First-principles data

We ran scalar-relativistic r²SCAN on a neutral Mn atom interacting with a neutral Re atom in vacuum (lowest electronic state found, the interaction energy over the bare nuclei's repulsion) (remark: not checked against measurements) and found that its interatomic screening function at 0.3 Å separation is 0.115, its interatomic screening function at 0.35 Å separation is 0.0887, its interatomic screening function at 0.4 Å separation is 0.0687, its interatomic screening function at 0.45 Å separation is 0.0538, its interatomic screening function at 0.5 Å separation is 0.0428 and its interatomic screening function at 0.6 Å separation is 0.0278.